Computed values

CAM-B3LYP gives Hg2Zn8S2Te5Se3 (space group C2) (remark: doubtful: it includes the strain energy of another functional's geometry) an energy of mixing from HgZn4SSe4 and HgZn4STe4 in the I-4m2 structure of 10.36 meV/atom.